| Compound | Symmetry | Method | Mean bond length at the Ge site for 2-fold coordination [Å] | Mean bond length at the Si site for 2-fold coordination [Å] |
|---|---|---|---|---|
| monoclinic Sr4Sn2SiGe3 | #8 | DFT (r2SCAN) | 2.488 | 2.432 |